Simulation summary

compound & experiment & theory & unit-cell edge length a [Å] & ρ [g/cm³] & mean distance to the closest neighbouring atom [Å] \\
\hline
Cu3Au-type SnPt$_{3}$ & a = 3.993 Å (ordered Cu3Au type) & PBEsol & 4.006 & 18.18 & 2.833 \\